Computed values

At the HSE06 level, CoV5(010) (space group No. 65) (18.3 Å slab) shows a work function of 5.00 eV.
According to HISS, a neutral tungsten vacancy (V_W) (next to 1 Mo, 3 Nb and 4 W) in Mo2W3Nb2 (space group No. 166) (28 atoms/cell) has a DOS near EF (about ±0.4 eV) of 0.476 states/eV per atom.
According to v2-sregTM, Ti3Rh4Au (space group R-3m) has a DOS near EF (about ±0.2 eV) of 0.726 states/eV per atom.
In the lab, TaNO (P21/c) shows a band gap of 2.5 eV. At the RS-DDH level, beta-TaNO (space group P21/c) shows a theoretical max. energy gap near EF of 3.011 eV and a theoretical E_LUMO − E_HOMO of 3.011 eV.
At the PBEsol level, Al3Nb5(101) (space group No. 140) (6.8 Å slab) shows a specific surface energy of 2.28 J m⁻².
At the PET-OMAD-S+D3(BJ) (machine-learned potential) level, In4GaAs3Sb2 (space group Cm) (remark: without LO-TO splitting) shows an ω_max(Γ) of 247 cm⁻¹.
According to PBEsol, In3Ni2(11-20) (space group No. 164) (4.4 Å slab) has a specific surface energy of 1.10 J m⁻².
At the r²SCAN level, a neutral Ge vacancy (site 3 of 3) in La2Ir3RhGe4 (space group P-4m2) (30-atom cell, from the pure elements) shows an E_form of 3.51 eV.
According to r²SCAN, Cu2NiAl3 (space group P4/mmm) has a cell volume per atom of 12.5 Å3/atom.
At the LDA level, ordered Hf0.5Ti0.5N (space group No. 12) (remark: doubtful: it includes the strain energy of another functional's geometry) shows an E_f of -2.38 eV per atom.
At the HSE06 level, CuAuPt2(11-20) (space group No. 166) (12.4 Å slab) shows a work function of 5.04 eV.
According to HISS, a sheet of PbSnSe2 (space group R3m) (3 layers) has a theoretical electronic band gap of 0.00 eV.